First-principles data

Q: What does harmonic transition-state theory on r2SCAN+rVV10//rev-vdW-DF2 give for the reaction Ni(CH3C(O)CHC(CH2)O)(acac)* → Ni(acac)* + CH3C(O)CHC(CH2)O* on Ni/Si-terminated NiSi(010) (axes b < a < c) (acac: acetylacetonate) (remark: the same calculation in rev-vdW-DF2 missed its lab check on barriers; the surface itself rearranges; a lower path, on which other bonds change too, may exist)?
A: The log10(kf/s⁻¹) at 200 °C is 9.6, the log10(kf/s⁻¹) at 300 °C is 10.1, the log10(kf/s⁻¹) at 400 °C is 10.5 and the 300 °C reverse rate constant per site at unit coverages, log10(k/s⁻¹) is 3.2.